The (10-10) surface of W2PN in P-6m2 was studied in DFT (r2SCAN), where its surface energy equals 1.86 J/m².

The (100) surface plane of SnTiSrBaO₆ in F4̄3m, cubic was studied in DFT (r2SCAN), where its surface energy equals 1.18 J/m².